Formula  Space group  Case  Functional  Energy relative to the unstrained cell [meV/atom]  Mean in-plane stress, positive in tension [GPa]
ScGaAl2N4  Pm  -0.5% biaxial strain in the (100) plane  PET-OMat-S (machine-learned potential)  0.618  -1.680
Te2Se  R3m  +1.2% biaxial strain in the (0001) plane  r2SCAN+rVV10  2.046  0.895